Computed values

Task: estimate the MACE-MPA-0 (machine-learned potential) result for the (110) surface plane of Sc2IrPt (P4/mmm, no. 123) (thickness t = 9.1 Å).
Answer: surface energy per unit area 1.29 J m-2

Q: What does DFT (PBEsol) give for a neutral missing O atom (Va(O)) (site 3 of 3) in SrTiVO5 (C2/c, no. 15) (32-atom host supercell) (remark: doubtful: differences from other cells or methods may come from unequal k-meshes, smearings or other settings)?
A: The maximum spin magnetic moment on a single atom is 1.375 μB.

Q: What does DFT (r2SCAN) give for a neutral missing La atom (v(La)) in La2Ni4P3 (I-4m2, no. 119) (36-atom supercell, referenced to the pure elements)?
A: The formation energy E_f is 4.67 eV.

Q: What does optB86b-vdW give for a neutral missing H atom (v(H)) in HC2N3 (Cmc21, no. 36) (48-atom host supercell)?
A: The net spin magnetic moment per cell is 1 μB and the maximum spin magnetic moment on a single atom is 0.482 μB.

Task: estimate the hybrid DFT (HSE06) result for a Lu substitutional on La (Lu(La)) in La2Pt3GaSi4 (C222, no. 21) (on 1 of 6 sublattice sites).
Answer: ΔE_sub 0.82 eV

Q: What does HSEsol give for Y3Sc2InN6 (Pmm2)?
A: The calculated energy gap is 1.46 eV.

Task: estimate the DFT (r2SCAN) result for a neutral Al-on-Cr antisite in CrAl7 (Fm-3m) (32-atom cell).
Answer: mean outward relaxation of the nearest neighbours around the defect 0.030 Å and max. displacement of host atoms 0.030 Å

Task: estimate the DFT (PBEsol) result for a neutral missing vanadium atom (Va(V)) in HfV2WO10 (P4, no. 75) (28-atom supercell, referenced to the pure elements).
Answer: formation energy E_f 11.46 eV

Q: What does hybrid DFT (HSE06) give for the (10-10) surface plane of Ba2RhNi2 (R-3m, no. 166) (thickness t = 3.7 Å) (remark: doubtful: a label or description may not fit the structure that was computed)?
A: The WF is 2.19 eV.

Q: What does DFT (PBEsol) give for the (11-20) surface of CrIr2Pd (R-3m) (8.0 Å film)?
A: The surface energy per unit area is 2.89 J m-2.

Task: estimate the DFT (PBEsol) result for an Ag substitutional on Pt (Ag(Pt)) (next to 12 Pt) in Pt7Pd (Fm-3m, no. 225) (on 1 of 28 sublattice sites).
Answer: DOS near E_F (about ±0.4 eV) 1.491 states/eV per atom

Task: estimate the DFT (PBEsol) result for the (110) surface plane of Cs2Ga2As2O (C2/m, no. 12) (thickness t = 3.8 Å).
Answer: calculated minimum direct band gap 1.409 eV

Task: estimate the r²SCAN+SOC result for the (100) surface plane of SrAgAl2Si (Imm2, no. 44) (thickness t = 4.2 Å).
Answer: surface energy per unit area 1.00 J m-2

Task: estimate the DFT (PBEsol) result for a (010) film of Ca2AlSi (about 11 Å thick (on the ordered crystal's own axes), with Sr for the outermost Ca).
Answer: DOS near E_F (about ±0.2 eV) 0.519 states/eV per atom

Q: What does hybrid DFT (HSE06) give for Sb4SiSe7S (R3m, no. 160)?
A: The 50th-percentile optical transition energy is 4.006 eV and the alloy formation enthalpy from the F-43m parent compounds Sb4SiSe8 and Sb4SiS8 is -4.442 meV atom⁻¹.

Task: estimate the DFT (PBEsol) result for a Si substitutional on P (Si(P)) (site 2 of 2) in Al7P4As3 (R3, no. 146) (on 1 of 12 sublattice sites).
Answer: ΔE_sub 2.53 eV